DFT results

r2SCAN meta-GGA gives a (010) slab of Mn5Fe (space group Cmmm) a ΔE_H* (r2SCAN) of -0.67 eV, a ΔE_N* (r2SCAN) of -1.83 eV and an E_ads(H) − E_ads(N) (r2SCAN) of 1.15 eV.

r2SCAN meta-GGA predicts that La2S3 (space group Pnma) has a shear modulus of 35 GPa and an E-modulus of 91 GPa.

r2SCAN meta-GGA predicts that the V_{C}^{0} defect in Zr4AlC3 (space group P6_3/mmc) (C-rich) has a defect formation energy of 2.25 eV.

r2SCAN meta-GGA predicts that HfCuGe (space group Pnma) has a crystal elongation from the Wulff construction of 1.02, a particle flatness (Wulff model) of 1.03, a proportion of the equilibrium particle surface occupied by the dominant facet type of 30 %, a weighted surface energy γ̄ (Wulff shape) of 1.70 J m-2, a formation energy of a 5 nm nanoparticle of -0.323 eV per atom and a Wulff crystal sphericity of 0.95.

r2SCAN meta-GGA gives VNiGe (space group Pnma) a heat of formation of -0.40 eV per atom.

r2SCAN meta-GGA predicts that Sc4O (space group Cmce) has a cell volume per atom of 19.4 Å³/atom.

r2SCAN+rVV10 predicts that K2PtCl6-type thallium zirconium chloride has a cell volume per atom of 27.1 Å³/atom.

r2SCAN meta-GGA predicts that a (11-20) slab of Mn2Ru4GaGe (space group R-3m) (remark: on (11−20), O next to Mn, H to Mn and Ru, at a higher saddle than the lowest, with the bond at 1.36 Å) has a r²SCAN transition state energy for dissociative chemisorption of H2O of 0.066 eV.

r2SCAN meta-GGA predicts that Nb5S2 (space group I4/mmm) has a shear modulus of 33 GPa and an E-modulus of 87 GPa.

G0W0 from r2SCAN, before the exciton gives orthorhombic zirconium molybdate a calculated G₀W₀ quasiparticle gap (excitonic effects neglected) of 5.44 eV.

r2SCAN+rVV10 gives Pa2Ir6B (space group Fm-3m) a density ρ of 19.17 g cm⁻³, an energy above the lowest-energy combination of other phases of -10 meV per atom, a cohesive energy of 8.12 eV per atom and a D(EF) of 0.46 per eV per atom.

r2SCAN meta-GGA gives HfCoCu (space group Cmcm) a net magnetic moment μ of 0.00 μB per atom.

r2SCAN meta-GGA gives a (10-14) slab of Sn4P3 (tetratin triphosphide) (space group R-3m) an E_vac − EF of 4.26 eV.

r2SCAN+rVV10 gives CsKGeS3 (space group C2/m) a calculated bandgap of 2.60 eV.

r2SCAN meta-GGA gives Zr4Ta2C5 (space group C2/m) a bulk modulus of 221 GPa.

the study of doping limits (r2SCAN, against HSE06's band edges) gives Lu2ZrO5 (space group Cmcm) an upper limit of the Fermi level under n-type doping, measured down from the CBM of 0.83 eV, a p-type doping limit relative to the valence band maximum of 2.10 eV and a lower of the two doping limits, each measured into the gap from its band edge of 0.83 eV.